Simulation summary

crystal	theory	remark	result
PdSi on top of Si(110), with segregated Y	r²SCAN with HSE06 band edges	this method failed its lab check	electron barrier 0.51 eV; hole barrier 0.61 eV
SrS2(112) deposited on hexagonal MoS2(0001)	r²SCAN+rVV10	-	work of separation 0.43 J/m²; shortest distance across 2.95 Å; interface dipole -0.58 eV
SrF2(111)/Ge2As2Te5(0001) interface	r²SCAN+rVV10 with HSE06 band edges	-	valence offset (film less substrate) -4.57 eV; conduction offset (film less substrate) 4.05 eV
CoSi2(111) deposited on GeS(100)	r²SCAN+rVV10	this method failed a lab check: work of separation	work of separation 0.70 J/m²